First-principles data

Compound & Symmetry & Case & Method & Remark & Result \\
\hline
rhombohedral indium gallium zinc oxide (ZnInGaO₄) & R3m, no. 160 & cerium incorporated on the zinc sublattice (CeZn), ordered cell, defect charge +2 & r2SCAN & - & distance of the cerium atom from its nominal lattice position 0.05 angstrom \\
anatase titanium dioxide & - & cobalt incorporated on the titanium sublattice (CoTi), charge +2, spin 3/2, about C1 symmetry, nucleus: Co with 6 O at 1.76 to 1.93 Å, part of the defect and with the most spin & r2SCAN on HSE06 geometries & transition-metal guests' couplings missed their lab check; a lower, rearranged state exists; the orbital term is left out, and may be large; in a test radical the isotropic part was over 25% off the all-electron value & isotropic hyperfine coupling constant of ⁵⁹Co -78.8 MHz; ⁵⁹Co anisotropic HFCC T (A_∥ = a_iso + 2T) -28.1 MHz \\
α-quartz silica & P3₂21, no. 154 & germanium–copper complex (Ge_Si–Cuᵢ), charge +2, spin 1/2, about C1 symmetry, nucleus: O with 1 Si at 1.68 Å, 1 Ge at 1.81 Å and 1 Cu at 1.88 Å, 1.88 Å from the atom with the most spin & HSE06 & - & principal component of A(¹⁷O) with the smallest absolute value -20.6 MHz; oxygen-17 hyperfine interaction tensor eigenvalue with the middle absolute value -20.9 MHz; ¹⁷O HFC principal value A_ii (greatest in magnitude) -54.5 MHz; core correction A_1c to the ¹⁷O Fermi-contact hyperfine coupling 8.04 MHz \\
monoclinic gallium oxide & - & zinc–zirconium complex (ZnGa–ZrGa), lowest-energy configuration for each charge state & DD-r2SCAN & not checked against measurements & V_rel (q = 0) 12.2 Å^3; rate of change of formation energy with (001) in-plane biaxial tensile strain at charge 0 -203 meV/%; ∂E_form/∂ε for [100] uniaxial loading with free lateral relaxation, tensile strain positive, charge 0 -47 meV/% \\